DFT results

DFT-PBEsol run on Cr3GaB4 (chromium gallium boride) (Pmmm, no. 47) finished: volume = 8.5 Å^3/atom